DFT results

| Formula | Symmetry | Theory | Result |
|---|---|---|---|
| C<sub>4</sub>H<sub>8</sub>O<sub>2</sub>S<sub>2</sub> | P2<sub>1</sub>/c, No. 14 | r2SCAN+rVV10 | electron effective mass at 5° from the a axis 1.0 m₀; m<sub>e</sub>* at 5° from the ab-plane normal 2.7 m₀; electron effective mass along b 3.3 m₀ |
| V<sub>6</sub>GaSi | Pm-3, No. 200 | r²SCAN | reflectance at a wavelength of 450 nm 57 %; reflectance at a wavelength of 550 nm 60 %; reflectance at a wavelength of 633 nm 60 %; reflectance at a wavelength of 650 nm 60 % |
| ZrPdAu | I4mm, No. 107 | r²SCAN | imaginary dielectric function ε<sub>2</sub> (interband only) at 0.5 eV 0.06; imaginary dielectric function ε<sub>2</sub> (interband only) at 0.75 eV 2.3; imaginary dielectric function ε<sub>2</sub> (interband only) at 1 eV 11; imaginary dielectric function ε<sub>2</sub> (interband only) at 1.25 eV 18; imaginary dielectric function ε<sub>2</sub> (interband only) at 1.5 eV 11; imaginary dielectric function ε<sub>2</sub> (interband only) at 2 eV 15 |
| BaAu<sub>2</sub>Sn<sub>2</sub> | I4/mmm, No. 139 | r²SCAN | density of states at the Fermi energy 0.38 per eV per atom |
| Sr<sub>5</sub>Mo<sub>2</sub>P<sub>7</sub> | P-1, No. 2 | r2SCAN + spin-orbit coupling | SOC-induced valence-band spin splitting 0.00 meV; spin-splitting parameter α of the valence band 0.00 eV Å; spin splitting of the conduction band 0.00 meV; spin-splitting strength α in the conduction band 0.00 eV Å |
| TiIr2Al3 | Pmc21 | r²SCAN | reflectance at a wavelength of 450 nm 48 %; reflectance at a wavelength of 550 nm 47 %; reflectance at a wavelength of 633 nm 49 %; reflectance at a wavelength of 650 nm 49 % |
| Ba<sub>2</sub>ZnBiSb | Cmc2<sub>1</sub>, No. 36 | r2SCAN+rVV10 | pressure derivative of the band gap 55.4 meV/GPa; calculated bandgap volume deformation potential α<sub>V</sub> -1.75 eV; calculated direct band gap deformation potential ∂E<sub>g</sub>,dir/∂ln V -1.75 eV; B 31.7 GPa |
| KFe(SO<sub>5</sub>)(SO<sub>4</sub>) | P2<sub>1</sub>/m, No. 11 | r2SCAN+U | V<sub>zz</sub>(K) -1.41 ×10²¹ V/m²; EFG asymmetry parameter η at the K site 0.79; magnitude of C<sub>Q</sub>(K) 2.06 MHz; highest nuclear quadrupole resonance frequency of potassium 1.13 MHz; V<sub>zz</sub>(Fe) -8.67 ×10²¹ V/m²; EFG asymmetry parameter η at the Fe site 0.82 |
| La2Ir3AlSi4 | P-4m2 | r²SCAN | CIELAB lightness 73; CIE 1976 a* coordinate 3; CIELAB b* (+ yellow, − blue) 6; C*<sub>ab</sub> 7 |
| La2PdZn3Ge4 | P-4m2 | r²SCAN | free-carrier plasma frequency 4.09 eV; v<sub>F</sub>,rms 6.23 ×10⁵ m/s; ρλ 21.5 ×10⁻¹⁶ Ω m²; minimum unscreened plasma frequency 2.10 eV; max. plasma freq. 4.79 eV; ρλ product along the best axis 16.6 ×10⁻¹⁶ Ω m² |
| Pu<sub>3</sub>SeBr<sub>7</sub> | P3m1, No. 156 | r2SCAN+rVV10 | splitting between the top valence band and the next same-spin band 0.00 eV; absolute VBM↑–VBM↓ separation 1.33 eV |
| AgInS<sub>2</sub> | R-3m, No. 166 | r²SCAN | average net Bader charge per Ag atom 0.53 e; average net Bader charge per In atom 1.42 e; average net Bader charge per S atom -0.98 e |
| Ca<sub>3</sub>Sc<sub>2</sub>TaN<sub>6</sub> | C2/m, No. 12 | r²SCAN | maximum ρλ over the transport axes 27.5 ×10⁻¹⁶ Ω m² |
| Fe7O8 | P-1 | r2SCAN+U | iron 3d occupation number per atom 6.0; centre of gravity of the occupied Fe 3d states with respect to the top of the valence band -4.52 eV; oxygen 2p occupation number per atom 5.2; centre of gravity of the occupied O 2p states with respect to the top of the valence band -4.31 eV |
| Ac<sub>2</sub>N<sub>2</sub>Se | C2/c, No. 15 | r²SCAN | actinium 6d occupation number per atom 1.5; centre of gravity of the occupied Ac 6d states with respect to the top of the valence band -3.34 eV; actinium 5f occupation number per atom 0.4; centre of gravity of the occupied Ac 5f states with respect to the top of the valence band -2.85 eV; nitrogen 2p occupation number per atom 3.5; centre of gravity of the occupied N 2p states with respect to the top of the valence band -4.13 eV |
| Mg<sub>4</sub>PdZn<sub>3</sub> | P4/mmm, No. 123 | r²SCAN | average net Bader charge per Mg atom 1.55 e; average net Bader charge per Pd atom -1.86 e; average net Bader charge per Zn atom -1.45 e |